crystal & symmetry & functional & remark & highest-frequency Γ mode without LO–TO splitting [cm-1] \\
\hline
In3GaTa4O16 & C2 & PET-OMat-S (machine-learned potential) & without LO-TO splitting & 791 \\